Calculated properties

Formula & Symmetry & Case & Theory & Remark & Calculated energy gap [eV] & lab value \\
\hline
LaAlS$_3$ & R-3c, rhombohedral & +3% uniaxial strain along [1-100] & r²SCAN & - & 1.78 & - \\
Mo$_2$VSe$_4$Te$_2$ & P3m1, trigonal & - & HSE06+D3(BJ) & doubtful & 0.33 & - \\
Ga$_2$AlB$_2$As$_5$ & Cm, monoclinic & - & PBEsol & - & 0.28 & - \\
Zn$_2$HfSnO$_6$ & R3, rhombohedral & - & mBJ & - & 3.94 & - \\
KAuCdSe$_2$ & P2/c, monoclinic & - & N12-SX & - & 2.58 & - \\
RhPdIn$_2$ & P4/mmm, tetragonal & started as P4/mmm (form 2) & HSE06 & - & 0.00 & - \\
C$_{14}$H$_{24}$N$_2$NiO$_{15}$P$_4$ & C2/c, monoclinic & -2% biaxial strain in the (001) plane & LDA & - & 1.56 & - \\
CaZnPH & P6$_3$mc, hexagonal & - & HSE06 & - & 1.59 & - \\
FePt$_2$Ni & P4/mmm, tetragonal & - & r²SCAN & - & 0.00 & - \\
Na$_5$H$_4$F & R-3m, rhombohedral & - & AM05 & - & 3.49 & - \\
Ti$_2$CoNi & I4/mmm, tetragonal & on the lattice of Ti2CoAl & HSE06 & - & 0.00 & - \\
Sc6SnGeO4 & C2/m & - & HSEsol & - & 0.00 & - \\
Ta2W9Mo & P-3m1 & -1.6% biaxial strain in the (11-20) plane & PBEsol+DMFT & - & 0.00 & - \\
LaGaAsBi & C2221 & at 1 GPa & PBEsol & - & 0.00 & - \\
Cd$_4$Hg$_2$SeTe$_5$ & Cm, monoclinic & at 3 GPa & HSE12 & - & 1.28 & - \\
Sn2ZnCdTe4 & P3m1 & - & HSE06 & - & 0.48 & - \\
Pb$_7$STe$_6$ & R-3m, rhombohedral & - & HSE06 & - & 1.07 & - \\
Ti2ZrRuN4 & P-6m2 & at 3 GPa & r2SCAN+SOC & - & 0.00 & - \\
HfTa$_2$VO$_8$ & C222, orthorhombic & at 3 GPa & HSE06 & - & 0.00 & - \\
CsPrCdSe$_3$ & Cmcm, orthorhombic & -1% biaxial strain in the (001) plane & PBEsol & - & 0.00 & - \\
CuZnHgBSe$_4$ & I-4, tetragonal & - & TASK & - & 0.86 & - \\
VMo$_2$ & P-3m1, trigonal & - & HSE06 & - & 0.00 & - \\
Pt$_3$Ir$_2$Co$_5$ & P3m1, trigonal & +2.25% biaxial strain in the (0001) plane & PBEsol & - & 0.00 & - \\
antiperovskite Sr3SnO & Pm-3m & +4.5% shear strain between [110] and [001] & SOGGA11-X & - & 1.46 & - \\
LaAg2O4 & I41/a & on the lattice of LaCu2O4 & HSE06 & - & 0.00 & - \\
PdSe$_2$ & Fd-3m, cubic & - & r2SCAN-L & - & 0.17 & PdSe2 (orthorhombic, Pbca): band gap 0.4 eV (polycrystal, thermal gap, p-type) \\
NiPtO$_4$ & P-3m1, trigonal & -3% uniaxial strain along [0001], other dimensions held & SCAN0 & - & 2.18 & - \\
C22I14 & C2/m & - & HSE06+D3 & - & 2.09 & - \\
Ti$_2$ZrSe$_5$Te & P3m1, trigonal & -3% biaxial strain in the (0001) plane & HSE06 & - & 0.00 & - \\
C$_2$HI$_5$ & Pnma, orthorhombic & at 1.5 GPa & PBE0-1/3+SOC & - & 3.32 & - \\
Cs$_2$FeH$_4$ & I4/mmm, tetragonal & - & PBEsol+SOC & - & 0.00 & - \\
Pb2MoWO8 & I-4 & on the lattice of Ba2MoWO8 & TASK & - & 4.33 & - \\